Calculated properties

Q: What does r²SCAN+rVV10 give for MgInAsTe (Pmn2<sub>1</sub>, orthorhombic)?
A: The G-modulus is 19 GPa and the modulus of elasticity in tension is 50 GPa.

Task: estimate the DFT (r2SCAN) result for Sc<sub>4</sub>ZrN<sub>4</sub> (C2/m, monoclinic).
Answer: G-modulus 134 GPa and modulus of elasticity in tension 320 GPa

Q: What does r²SCAN+rVV10 give for Cs6O3Te2 (Pm-3m)?
A: The G-modulus is 11 GPa and the modulus of elasticity in tension is 29 GPa.

Task: estimate the DFT (r2SCAN) result for WRu<sub>2</sub>Os (Cmcm, orthorhombic).
Answer: G-modulus 192 GPa and modulus of elasticity in tension 488 GPa

Task: estimate the DFT (r2SCAN) result for ordered Na<sub>1.5</sub>Li<sub>0.5</sub>WMo<sub>2</sub>Se<sub>4</sub> (P-1, triclinic).
Answer: G-modulus 30 GPa and modulus of elasticity in tension 73 GPa

Q: What does DFT (PBEsol) give for PrYPt (Pnma)?
A: The G-modulus is 21 GPa and the modulus of elasticity in tension is 58 GPa.

Q: What does r²SCAN+rVV10 give for Ca<sub>3</sub>BiI<sub>3</sub> (Pm-3m, cubic)?
A: The G-modulus is 19 GPa and the modulus of elasticity in tension is 48 GPa.

Q: What does DFT (r2SCAN) give for LiSrLa<sub>3</sub>ZnSb<sub>2</sub>O<sub>12</sub> (P2<sub>1</sub>, monoclinic)?
A: The G-modulus is 60 GPa and the modulus of elasticity in tension is 154 GPa.

Q: What does DFT (r2SCAN) give for Hf<sub>18</sub>C<sub>12</sub>Te<sub>5</sub> (P-31m, trigonal)?
A: The G-modulus is 96 GPa and the modulus of elasticity in tension is 239 GPa.

Q: What does DFT (r2SCAN) give for TiMnFe<sub>4</sub>Si<sub>2</sub> (R-3m, rhombohedral)?
A: The G-modulus is 155 GPa and the modulus of elasticity in tension is 383 GPa.

Q: What does DFT (r2SCAN) give for hexagonal InNi4Ho (P63mc, No. 186)?
A: The G-modulus is 60 GPa and the modulus of elasticity in tension is 159 GPa.

Q: What does DFT (r2SCAN) give for Sc<sub>3</sub>ZnN (Pm-3m, cubic)?
A: The G-modulus is 92 GPa and the modulus of elasticity in tension is 217 GPa.

Task: estimate the r²SCAN+rVV10 result for Cs3Ga13As10 (R-3).
Answer: G-modulus 42 GPa and modulus of elasticity in tension 101 GPa

Task: estimate the DFT (r2SCAN) result for Cu<sub>3</sub>Si (Pmmn, orthorhombic).
Answer: G-modulus 66 GPa and modulus of elasticity in tension 174 GPa

Task: estimate the r²SCAN+rVV10 result for orthorhombic PdSe<sub>2</sub>.
Answer: G-modulus 22 GPa and modulus of elasticity in tension 58 GPa

Q: What does DFT (r2SCAN) give for PtGaAl (R-3m, rhombohedral)?
A: The G-modulus is 27 GPa and the modulus of elasticity in tension is 76 GPa.

Task: estimate the DFT (r2SCAN) result for LiY6Mg22 (R3m).
Answer: G-modulus 22 GPa and modulus of elasticity in tension 55 GPa

Q: What does DFT (r2SCAN) give for MgB2O4 (P21)?
A: The G-modulus is 127 GPa and the modulus of elasticity in tension is 307 GPa.

Q: What does DFT (r2SCAN) give for Li2Cu2Mg2PH4Cl9 (P1)?
A: The G-modulus is 6 GPa and the modulus of elasticity in tension is 15 GPa.

Q: What does DFT (r2SCAN) give for LiCu5Mg3Zn4Al4Se16 (P1)?
A: The G-modulus is 27 GPa and the modulus of elasticity in tension is 71 GPa.

Q: What does DFT (PBEsol) give for NaSiTe<sub>2</sub> (P-42<sub>1</sub>c, tetragonal)?
A: The G-modulus is 4 GPa and the modulus of elasticity in tension is 12 GPa.

Q: What does DFT (r2SCAN) give for trigonal CuHf2B3 (P-3m1, No. 164)?
A: The G-modulus is 133 GPa and the modulus of elasticity in tension is 325 GPa.

Task: estimate the DFT (r2SCAN) result for BiW2O6 (C2/c).
Answer: G-modulus 86 GPa and modulus of elasticity in tension 215 GPa

Q: What does r²SCAN+rVV10 give for Cu2HgGeTe4 (P21/m)?
A: The G-modulus is 18 GPa and the modulus of elasticity in tension is 46 GPa.

Q: What does r²SCAN+rVV10 give for ordered W<sub>1.5</sub>Mo<sub>1.5</sub>Te<sub>4</sub> (R3, rhombohedral)?
A: The G-modulus is 17 GPa and the modulus of elasticity in tension is 45 GPa.

Q: What does DFT (r2SCAN) give for HfTi2TaNbC5 (Cm)?
A: The G-modulus is 213 GPa and the modulus of elasticity in tension is 512 GPa.

Task: estimate the DFT (r2SCAN) result for Hf<sub>7</sub>AsO<sub>16</sub> (P1, triclinic).
Answer: G-modulus 93 GPa and modulus of elasticity in tension 241 GPa

Q: What does r²SCAN+D4 give for VO<sub>2</sub>F·H<sub>2</sub>O (Pc, monoclinic)?
A: The G-modulus is 29 GPa and the modulus of elasticity in tension is 69 GPa.

Q: What does DFT (r2SCAN) give for 3R-AgAlO<sub>2</sub>?
A: The G-modulus is 64 GPa and the modulus of elasticity in tension is 171 GPa.

Task: estimate the r²SCAN+rVV10 result for AgCuAl<sub>2</sub>S<sub>4</sub> (I-4, tetragonal).
Answer: G-modulus 27 GPa and modulus of elasticity in tension 74 GPa

Task: estimate the DFT (r2SCAN) result for SrLaGaSnO6 (P21).
Answer: G-modulus 82 GPa and modulus of elasticity in tension 211 GPa

Q: What does DFT (PBEsol) give for TiPtSi (F-43m)?
A: The G-modulus is 74 GPa and the modulus of elasticity in tension is 195 GPa.